Simulation summary

[r2SCAN+U] Ca2MgPuO6 in P2_1/c: magnitude of m_s(Pu) with SOC = 0.03 μB, spin contribution to the total magnetic moment with SOC = 0.02 μB per formula unit
[r2SCAN] CaYIrAg in P4mm, 193Ir Mössbauer spectrum: quadrupolar splitting for Ir = 0.64 mm/s, zz component of the Ir electric-field-gradient tensor in its principal axis system = 4.17 ×10²¹ V/m², η_Q(Ir) = 0.00